Simulation summary

| crystal | space group | theory | bulk modulus [GPa] |
|---|---|---|---|
| Al2As2GaP | No. 71 | GGA-PBEsol | 92 |